Q: What does r²SCAN+rVV10 give for tetragonal NaZnAs (P4/nmm, tetragonal) (elements: As and Zn)?
A: The lowest E_f(As_Zn + Zn_As) is 3.60 eV.